Q: What does DD-RSH-CAM give for an In dopant on a Si site in orthorhombic Si2CN4 (silicon carbodiimide nitride) (#41) (remark: a lower state may be missing; a further charge may be stable; this method missed its lab check)?
A: The maximum stable charge state, q_max is 1 e.

Q: What does hybrid DFT (HSE06) give for interstitial Co in 4H-carborundum (remark: a lower state may be missing; a further charge may be stable; this method missed its lab check)?
A: The maximum stable charge state, q_max is 1 e and the q_min (lowest stable charge state) is -1 e.

Q: What does hybrid DFT (HSE06) give for an As dopant on a Ti site in tetragonal barium titanium oxide (remark: the perfect host is probably unstable at 0 K; this method missed its lab check)?
A: The maximum stable charge state, q_max is 1 e and the q_min (lowest stable charge state) is -1 e.

Q: What does DD-RSH-CAM give for C on Y's site in rhombohedral YOF (R-3m) (remark: a further charge may be stable; this method missed its lab check)?
A: The maximum stable charge state, q_max is 1 e and the q_min (lowest stable charge state) is -3 e.

Task: estimate the DD-RSH-CAM result for interstitial Cr in monoclinic ordered Ga0.125Al0.875N (#8) (alloy with ordered site occupancies) (remark: a lower state may be missing; a further charge may be stable; this method missed its lab check).
Answer: maximum stable charge state, q_max 3 e and q_min (lowest stable charge state) 0.00 e

Q: What does hybrid DFT (HSE06) give for a La dopant on a Si site in zinc-blende Ge0.5Si0.5 (#216) (remark: not checked against measurements)?
A: The maximum stable charge state, q_max is 1 e and the q_min (lowest stable charge state) is -1 e.

Q: What does DD-RSH-CAM give for interstitial Zn in zinc-blende indium monoantimonide (#216) (remark: a lower state may be missing; a charge may not be stable; a further charge may be stable; this method missed its lab check)?
A: The maximum stable charge state, q_max is 2 e.

Task: estimate the r2SCAN with HSE06 band edges result for Sn on Zr's site in ZrO2 (P42/nmc) (remark: a further charge may be stable).
Answer: maximum stable charge state, q_max 0.00 e and q_min (lowest stable charge state) -2 e

Task: estimate the hybrid DFT (HSE06) result for a Mn dopant on an In site in ZB indium monophosphide (remark: this method missed its lab check).
Answer: maximum stable charge state, q_max 0.00 e and q_min (lowest stable charge state) -1 e

Q: What does DD-RSH-CAM give for a Ti dopant on a Mo site in α-molybdenum(IV) telluride (remark: this method missed its lab check)?
A: The maximum stable charge state, q_max is 0.00 e and the q_min (lowest stable charge state) is -2 e.

Q: What does r2SCAN with HSE06 band edges give for a H dopant on an O site in ferroelectric lithium metaniobate (remark: a further charge may be stable; this method missed its lab check)?
A: The maximum stable charge state, q_max is 3 e and the q_min (lowest stable charge state) is 0.00 e.

Task: estimate the r2SCAN+rVV10 with HSE06 band edges result for a Hf dopant on a B site in h-boron nitride (remark: this method missed its lab check).
Answer: maximum stable charge state, q_max 1 e and q_min (lowest stable charge state) -1 e

Task: estimate the DD-RSH-CAM result for a Ge dopant on an Al site in α-aluminum trifluoride (remark: this method missed its lab check).
Answer: maximum stable charge state, q_max 1 e and q_min (lowest stable charge state) -1 e

Q: What does r2SCAN with HSE06 band edges give for vanadium (V, which isn't a vacancy) on Si's site in α-quartz SiO2 (P3221) (remark: this method missed its lab check)?
A: The maximum stable charge state, q_max is 1 e and the q_min (lowest stable charge state) is -1 e.

Q: What does hybrid DFT (HSE06) give for fluorine ad-atom on a single freestanding sheet of 2H-phase MoSe2?
A: The highest thermodynamically stable charge state is 1 e and the q_min (stable charge states) is -1 e.

Q: What does hybrid DFT (HSE06) give for Re on Si's site in Si2ON2 (Cmc21)?
A: The maximum stable charge state, q_max is 2 e.

Q: What does DD-RSH-CAM give for interstitial Al in gamma-indium(II) selenide (#160) (remark: a lower state may be missing; a further charge may be stable; a charge may not be stable; the guest may have taken a host atom's site; this method missed its lab check)?
A: The maximum stable charge state, q_max is 1 e.

Q: What does hybrid DFT (HSE06) give for a Ge dopant on a Ga site in alpha-gallia (#167) (remark: this method missed its lab check)?
A: The maximum stable charge state, q_max is 1 e and the q_min (lowest stable charge state) is 0.00 e.

Task: estimate the hybrid DFT (HSE06) result for B on N's site in Ta3N5 (Cmcm) (on the 4c site with 4 Ta neighbours at a mean 2.14 Å) (remark: a lower state may be missing; a further charge may be stable).
Answer: maximum stable charge state, q_max 6 e

Task: estimate the dielectric-dependent range-separated hybrid r2SCAN result for iodine ad-atom on a single freestanding sheet of 2H-phase WSe2.
Answer: highest thermodynamically stable charge state 0.00 e and q_min (stable charge states) -1 e

Task: estimate the hybrid DFT (HSE06) result for an Al dopant on a Zn site in zinc-blende ZnTe (remark: a charge may not be stable; a further charge may be stable; this method missed its lab check).
Answer: maximum stable charge state, q_max 1 e and q_min (lowest stable charge state) -1 e

Q: What does hybrid DFT (HSE06) give for interstitial Pt in alpha-gallium mononitride (remark: a lower state may be missing; a further charge may be stable; a charge may not be stable; this method missed its lab check)?
A: The maximum stable charge state, q_max is 4 e.

Q: What does hybrid DFT (HSE06) give for Nb on Hf's site in HfO2 (P42/nmc) (remark: this method missed its lab check)?
A: The maximum stable charge state, q_max is 1 e and the q_min (lowest stable charge state) is -1 e.

Q: What does hybrid DFT (HSE06) give for a S dopant on an As site in zinc-blende gallium monoarsenide (#216) (remark: this method missed its lab check)?
A: The maximum stable charge state, q_max is 1 e and the q_min (lowest stable charge state) is 0.00 e.